Computed values

DD-r²SCAN gives a Sn substitutional on Hf (Sn_Hf) in m-HfO2 (total magnetic moment 0 μB for q = 0 and 1 μB for q = -1) (remark: one charge is never the lowest (negative U)) a configuration coordinate displacement ΔQ for the 0/-1 transition of 2.15 amu^½ Å and a largest shift in atomic position between the relaxed 0 and -1 charge states of 0.20 Å.